Calculated properties

Task: estimate the optB88-vdW result for a neutral Pd vacancy defect (v(Pd)) (site 3 of 4) in Ca₂MnPd₉ (P4/mmm) (supercell size: 24 atoms).
Answer: density of states within about 0.4 eV of the Fermi energy 0.738 states/eV per atom, degree of spin polarisation around EF -2.32 %, cell spin magnetic moment 9.258 Bohr magnetons and largest atomic spin magnetic moment 3.863 Bohr magnetons

Q: What does DFT (r2SCAN) give for Sc₃AsSe (P2₁/m)?
A: The density of states within about 0.4 eV of the Fermi energy is 0.658 states/eV per atom.

Q: What does HISS give for neutral antisite vanadium on the Ta sublattice (site 1 of 2) in VTa₄NbC₆ (P3̄m1) (supercell size: 48 atoms)?
A: The density of states within about 0.4 eV of the Fermi energy is 0.256 states/eV per atom.

Q: What does DFT-PBEsol give for Al on the Ga site (Al(Ga)) in Ti₆ZnGa (Pm3̄) (site fraction 1/4)?
A: The density of states within about 0.4 eV of the Fermi energy is 1.142 states/eV per atom.

Task: estimate the LAK result for neutral antisite Zn on the Zr sublattice (Zn(Zr)) in HfZrZn₄ (F4̄3m) (supercell size: 24 atoms).
Answer: density of states within about 0.4 eV of the Fermi energy 0.681 states/eV per atom

Q: What does BEEF-vdW give for Y2Co2Ga (P4/mbm)?
A: The density of states within about 0.4 eV of the Fermi energy is 1.018 states/eV per atom, the degree of spin polarisation around EF is -28.92 % and the largest atomic spin magnetic moment is 0.680 Bohr magnetons.

Q: What does DFT (r2SCAN) give for Zr substituting for Y (site 2 of 2) in Y3ScPt12 (P4/mmm) (1 in 6)?
A: The density of states within about 0.4 eV of the Fermi energy is 0.579 states/eV per atom.

Q: What does rMS-RPBEl give for a neutral Nb vacancy (site 2 of 2) in HfNb2TiO8 (Pmm2) (24-atom cell)?
A: The density of states within about 0.4 eV of the Fermi energy is 0.467 states/eV per atom.